* amorphous Al3V (a-Al3V), melt-quenched, begun with parallel moments: LDA on PBEsol geometries (remark: a learned potential made the glass) mean size of an atom's magnetic moment 0.00 μB, largest size of an atom's magnetic moment 0.02 μB
* CoSi (P2_13, no. 198), randomly distributed C interstitials, 3.1 per 100 lattice sites, begun with parallel moments: r2SCAN on PBEsol geometries (remark: the interstitials may not be on their most stable site; this functional tends to overestimate metals' moments) mean size of an atom's magnetic moment 0.01 μB, largest size of an atom's magnetic moment 0.50 μB